Calculated properties

At the band alignment (HSE06, as a correction to r²SCAN) level, the (10-1) surface of Sc2ZrO5 [C2/c] (against: GaAs) (remark: about 0.6 eV more on a face of like energy) shows an Ev(GaAs) − Ev at the HSE06 level of 2.68 eV. According to band alignment (HSE06, as a correction to r²SCAN), monoclinic TiGd₂O₅(1 0 0) [P2₁/c] (remark: about 0.8 eV more on a face of like energy) has an Ev(GaAs) − Ev at the HSE06 level of 1.91 eV.